SnGeCr4Si2Se12, sheet by PET-OMat-S (machine-learned potential) → mixing enthalpy ΔH_mix with respect to GeCr₂SiSe₆ and SnCr₂SiSe₆ in the same 2D structure 1.037 meV atom⁻¹